DFT results

| Compound | Symmetry | Method | Result |
|---|---|---|---|
| Ag9CaSr2 | R-3m | r²SCAN | number of 4d electrons per silver atom in filled states 9.9; occupied Ag 4d band center relative to the Fermi level -4.94 eV |
| Bi2PtSc6 | P-62m | r²SCAN | shear modulus 39.5 GPa; Young's modulus (Y) 101 GPa; Poisson ratio (ν) 0.28; calculated density 6.94 g cm⁻³; bulk modulus 75.1 GPa; A_U 0.26 |
| C10H10N4O2S2 | P-1 | r²SCAN+rVV10 | cell volume per atom 10.5 Å^3/atom |
| C-type GaP3O9 | Cc | r²SCAN | electron effective mass along the a axis 0.53 m_0; electron effective mass along b 0.54 m_0; m_e* (⊥ ab) 0.57 m_0 |
| RuCuBaF7 | Cc | HSE | largest sphere-integrated Cu moment magnitude 0.81 μ_B; largest sphere-integrated Ru moment magnitude 0.64 μ_B |
| MoV2B4 | Immm | r²SCAN | number of 3d electrons per vanadium atom in filled states 3.9; occupied V 3d band center relative to the Fermi level -2.75 eV; number of 4d electrons per molybdenum atom in filled states 5.1; occupied Mo 4d band center relative to the Fermi level -4.57 eV; number of 2p electrons per boron atom in filled states 2.5; occupied B 2p band center relative to the Fermi level -5.69 eV |
| YbLiFr2Cl6 | Fm-3m | HSE | calculated band gap 3.47 eV |
| BeK2F4 | Pnma | r²SCAN shifted to the HSE06 gap | n(0) 1.39; ε_inf 1.92; index of refraction n for 589 nm light 1.39; Δn(λ → ∞) 0.005; birefringence at 589 nm 0.005; ν_d 130 |
| C20H13ClO2S | P-1 | r²SCAN+rVV10 | main component V_zz of the EFG tensor at S -19.6 ×10²¹ V/m²; electric field gradient asymmetry η at the sulfur nucleus 0.18; S NQCC (absolute value) 32.9 MHz; frequency of the uppermost S NQR line 16.5 MHz; main component V_zz of the EFG tensor at Cl 34.9 ×10²¹ V/m²; electric field gradient asymmetry η at the chlorine nucleus 0.08 |
| NiHf2N | Cmcm | r²SCAN | ρλ along the worst axis 46.1 ×10⁻¹⁶ Ω m² |
| AlCu2GeS4 | I-42m | r²SCAN | CIE L* 56; color coordinate a* -7; b* value 9; C* value in CIELAB color space 11 |
| SrBa2TeO6 | Fm-3m | r²SCAN | electron band mass 0.45 m_0 |